First-principles data

free-standing (111) slab of polar orthorhombic (Pca21) Hf0.5Zr0.5O2 with 8 cation layers, polar c axis, layer-by-layer Hf/Zr ordering, OH⁻ and H⁺ adsorbed on the positive and negative faces respectively, each at 1 per 45 Å² | PBEsol on r2SCAN+rVV10 geometries (remark: not checked against measurements; sensitive to the arrangement of H) | ΔE_vac (P+ surface minus P− surface): 0.72 eV
free-standing (011) slab of polar orthorhombic (Pca21) HfO2 with 8 cation layers, polar c axis, 37 Å² surface cell with 1 H2O adsorbed per face and 1 H⁺ moved from the P+ face to the P− face | r2SCAN+rVV10 (remark: not checked against measurements; sensitive to the arrangement of H) | ΔE_vac (P+ surface minus P− surface): 0.34 eV
free-standing (111) slab of polar orthorhombic (Pca21) ZrO2 with 3 cation layers, polar c axis, 46 Å² surface cell with 4 H2O adsorbed per face and 1 H⁺ moved from the P+ face to the P− face | r2SCAN+rVV10 (remark: not checked against measurements; some molecules are loosely bound and turn easily; sensitive to the arrangement of H) | ΔE_vac (P+ surface minus P− surface): 0.59 eV | ionisation potential shift relative to the clean slab (measured from the bulk valence band maximum, averaged over the two faces): -1.49 eV